ordered Cs₁.₅Rb₀.₅SbF₅ (Amm2) by r2SCAN+SOC (remark: doubtful: it includes the strain energy of another functional's geometry) -> energy of mixing from Rb2SbF5 and Cs2SbF5 in the Cmcm structure 2.080 meV/atom